r2SCAN+D3(BJ)-ATM predicts that the (11-20) surface of RbK5P2 (space group P3m1) (8.5 Å film) has an E$_{surf}$ of 0.34 J/m^2.
r2SCAN+SOC predicts that the (110) surface of CeSi2 (space group I41/amd) (10.0 Å film) (remark: doubtful: it includes the strain energy of another functional's geometry) has an E$_{surf}$ of 1.00 J/m^2.
hybrid DFT (HSE06) predicts that a (100)-oriented tetragonal Cd$_{3}$SnSe$_{4}$ surface (space group I-42m) (film thickness 6.2 Å) has an E$_{surf}$ of 0.47 J/m^2.
PET-OMat-S (machine-learned potential) gives a (11-20)-oriented trigonal BaLaAu$_{2}$Sn$_{2}$ surface (space group P-3m1) (film thickness 7.2 Å) an E$_{surf}$ of 0.70 J/m^2.
HISS gives the (110) surface of Ti4CrN5 (space group I4/mmm) (8.4 Å film) (remark: not the ground state; doubtful: it includes the strain energy of another functional's geometry) an E$_{surf}$ of 1.26 J/m^2.
MS0 predicts that a (010)-oriented orthorhombic Ag$_{2}$AsSe$_{3}$ surface (space group Imm2) (film thickness 12.0 Å) (remark: doubtful: it includes the strain energy of another functional's geometry) has an E$_{surf}$ of 0.18 J/m^2.
HISS predicts that the (110) surface of Ti2TaBi (space group P4/mmm) (9.8 Å film) (remark: doubtful: it includes the strain energy of another functional's geometry) has an E$_{surf}$ of 1.38 J/m^2.
hybrid DFT (HSE06) predicts that a (110)-oriented cubic ZrAg$_{2}$In surface (space group Fm-3m) (film thickness 4.7 Å) (remark: doubtful: it includes the strain energy of another functional's geometry) has an E$_{surf}$ of 1.05 J/m^2.
DFT (PBEsol) predicts that a (100)-oriented tetragonal ordered Ba$_{0.5}$Sr$_{0.5}$ZrO$_{3}$ surface (space group I-42m) (film thickness 5.8 Å) has an E$_{surf}$ of 1.02 J/m^2.
HSE12s gives the (100) surface of Pd8Au2Te (space group C2/m) (20.6 Å film) (remark: doubtful: it includes the strain energy of another functional's geometry) an E$_{surf}$ of 1.37 J/m^2.
DFT (PBEsol) gives a (100)-oriented tetragonal Cd$_{4}$MnS$_{4}$Se surface (space group I-4) (film thickness 4.6 Å) an E$_{surf}$ of 0.62 J/m^2.
hybrid DFT (HSE06) predicts that a (001)-oriented tetragonal SrMgZn surface (space group P4/nmm) (film thickness 8.0 Å) (remark: doubtful: it includes the strain energy of another functional's geometry) has an E$_{surf}$ of 0.37 J/m^2.
HISS gives a (010)-oriented monoclinic Ba$_{2}$BiNbO$_{6}$ surface (space group C2/m) (film thickness 6.0 Å) (remark: doubtful: it includes the strain energy of another functional's geometry) an E$_{surf}$ of 0.39 J/m^2.
DFT (r2SCAN) predicts that the (001) surface of Ta2Mn (space group I4/mmm) (4.8 Å film) has an E$_{surf}$ of 3.28 J/m^2.
DFT (PBEsol) gives a (101)-oriented tetragonal Zr$_{4}$NiBi$_{2}$ surface (space group I4/mcm) (film thickness 11.5 Å) an E$_{surf}$ of 1.54 J/m^2.
DFT (PBEsol) predicts that a (11-20)-oriented rhombohedral CaZnSbH surface (space group R-3m) (film thickness 6.5 Å) has an E$_{surf}$ of 0.59 J/m^2.
DFT (PBEsol) gives a (010)-oriented orthorhombic NbCoAl surface (space group Pnma) (film thickness 3.9 Å) an E$_{surf}$ of 2.26 J/m^2.
PET-OMat-S (machine-learned potential) gives a (110)-oriented tetragonal MnPdAl$_{2}$ surface (space group P4/mmm) (film thickness 6.0 Å) an E$_{surf}$ of 1.50 J/m^2.
hybrid DFT (HSE06) predicts that the (110) surface of CaY2Ru (space group P4/mmm) (9.6 Å film) (remark: doubtful: it includes the strain energy of another functional's geometry) has an E$_{surf}$ of 0.99 J/m^2.
DFT (r2SCAN) gives a (11-20)-oriented hexagonal VNiGa surface (space group P6$_{3}$/mmc) (film thickness 8.2 Å) an E$_{surf}$ of 1.92 J/m^2.
SevenNet-0 (machine-learned potential) predicts that a (100)-oriented tetragonal La$_{2}$Cr$_{2}$CSi$_{2}$ surface (space group I4/mmm) (film thickness 7.9 Å) has an E$_{surf}$ of 0.84 J/m^2.
DFT (r2SCAN) predicts that the (100) surface of Cd2STe (space group Pmn21) (6.5 Å film) has an E$_{surf}$ of 0.35 J/m^2.
DFT (PBEsol) gives a (001)-oriented monoclinic Na$_{2}$TiO$_{3}$ surface (space group C2/c) (film thickness 5.0 Å) an E$_{surf}$ of 0.78 J/m^2.
r2SCAN+D3(BJ) gives the (111) surface of YbSn3 (space group Pm-3m) (5.3 Å film) (remark: doubtful: it includes the strain energy of another functional's geometry) an E$_{surf}$ of 0.72 J/m^2.
DFT (PBEsol) gives a (001)-oriented orthorhombic FeCoNi surface (space group Pnma) (film thickness 3.7 Å) an E$_{surf}$ of 2.78 J/m^2.
DFT (PBEsol) predicts that a (11-20)-oriented trigonal SrMgIrO$_{6}$ surface (space group P312) (film thickness 5.2 Å) has an E$_{surf}$ of 0.67 J/m^2.
MACE-MPA-0 (machine-learned potential) gives the (100) surface of IrB (space group P4/nmm) (4.3 Å film) an E$_{surf}$ of 2.24 J/m^2.
hybrid DFT (HSE06) gives a (101)-oriented tetragonal Ta$_{4}$Mo surface (space group I4/mmm) (film thickness 9.5 Å) (remark: doubtful: it includes the strain energy of another functional's geometry) an E$_{surf}$ of 3.03 J/m^2.
HISS+SOC predicts that a (001)-oriented monoclinic CsKO surface (space group C2/m) (film thickness 13.5 Å) (remark: doubtful: it includes the strain energy of another functional's geometry) has an E$_{surf}$ of 0.14 J/m^2.
DFT (r2SCAN) gives a (010)-oriented orthorhombic Pd$_{4}$Ni$_{2}$Ge$_{2}$Si surface (space group Amm2) (film thickness 21.7 Å) an E$_{surf}$ of 1.66 J/m^2.
DFT (r2SCAN) predicts that a (10-10)-oriented D019 Fe$_{3}$Ge surface (film thickness 4.4 Å) (remark: doubtful: it includes the strain energy of another functional's geometry) has an E$_{surf}$ of 1.39 J/m^2.
DFT (PBEsol) predicts that a (11-20)-oriented trigonal RbLiRhF$_{6}$ surface (space group P312) (film thickness 5.3 Å) has an E$_{surf}$ of 0.69 J/m^2.